DFT results

1. chromium rhodium oxide (CrRh₂O₆) (No. 136): DFT-r2SCAN average Bader charge of Cr 2.07 e, average Bader charge of Rh 1.71 e, average Bader charge of O -0.91 e
2. CsGaSbH (No. 156): r2SCAN+rVV10 basal-plane hole effective mass 0.28 m_e, effective mass of holes in the c direction 15 m_e
3. AgPbSF (No. 129): DFT-r2SCAN calculated direct band gap with SOC 1.91 eV
4. elpasolite Cs₂KGaF₆: DFT-r2SCAN cesium electric field gradient (Vzz) 0.00 ×10²¹ V/m², potassium electric field gradient (Vzz) 0.00 ×10²¹ V/m², gallium electric field gradient (Vzz) 0.00 ×10²¹ V/m², fluorine electric field gradient (Vzz) 8.15 ×10²¹ V/m², asymmetry parameter of the electric field gradient at F 0.00
5. Ba-Mg-Ga compound Ba₂Mg₂Ga (No. 15): DFT-r2SCAN bulk modulus B 23 GPa
6. Sc-Co-Sn compound Sc₄Co₂Sn₅ (No. 10): DFT-r2SCAN mean atoms-in-molecules (AIM) basin volume for Sc 11.8 Å3, mean atoms-in-molecules (AIM) basin volume for Co 19.0 Å3, mean atoms-in-molecules (AIM) basin volume for Sn 28.2 Å3
7. Cd3Zn3(BO3)4 (R3): DFT-HSE06 calculated min. direct gap 3.85 eV, bandgap calculated with spin–orbit coupling (SOC) 3.85 eV
8. cesium zinc rhodium fluoride (Cs₂Zn₃RhF₁₂) (No. 166): DFT-r2SCAN mean atoms-in-molecules (AIM) basin volume for Cs 38.4 Å3, mean atoms-in-molecules (AIM) basin volume for Zn 8.4 Å3, mean atoms-in-molecules (AIM) basin volume for Rh 10.7 Å3, mean atoms-in-molecules (AIM) basin volume for F 14.6 Å3
9. Pt-Cu-Au compound PtCuAu (No. 63): DFT-r2SCAN formation energy from the elements -0.06 eV atom⁻¹
10. Zr-Pd-Al compound ZrPdAl₂ (No. 62): DFT-r2SCAN CIE 1976 lightness 80, a* 1, CIE 1976 b* coordinate 3, C* 3
11. SmDyS₂I₂ (No. 25): r2SCAN+rVV10 shifted to the HSE06 gap (remark: 4f levels left out) photon energy at which the direct absorption coefficient reaches 1 μm⁻¹ 3.71 eV, calculated onset energy in excess of the band gap Eg 0.24 eV, photon energy at which the direct absorption coefficient reaches 10 μm⁻¹ 3.92 eV, direct contribution to the absorption coefficient at 589 nm 0.00 per μm, theoretical maximum power conversion efficiency of a 0.5 μm thick solar cell from direct absorption 0.5 %
12. Cu-Au-Zn compound Cu₃Au₃Zn (No. 176): DFT-r2SCAN ⟨ε2^inter⟩ (800–2500 nm) 27
13. tungsten manganese boride (W₂MnB₂) (No. 71): DFT-r2SCAN bandgap calculated with spin–orbit coupling (SOC) 0.00 eV
14. V6MoRu5 (Cmmm): DFT-r2SCAN PDOS(EF) of vanadium 3d orbitals per eV per atom of V 1.26, PDOS(EF) of molybdenum 4d orbitals per eV per atom of Mo 0.22, PDOS(EF) of ruthenium 4d orbitals per eV per atom of Ru 0.50
15. La₂OSe₂ (No. 72): r2SCAN shifted to the HSE06 gap calculated onset energy in excess of the band gap Eg 1.14 eV, photon energy at which the direct absorption coefficient reaches 10 μm⁻¹ 3.65 eV, direct contribution to the absorption coefficient at 589 nm 0.19 per μm, theoretical maximum power conversion efficiency of a 0.5 μm thick solar cell from direct absorption 8.2 %
16. manganese aluminum carbide (Mn₃AlC₂) (No. 194): DFT-r2SCAN volume-normalised absorption cross-section of a small spherical particle in water over 400–700 nm 11 μm²/μm³, volume-normalised absorption cross-section of a small spherical particle in water over 700–1350 nm 4.5 μm²/μm³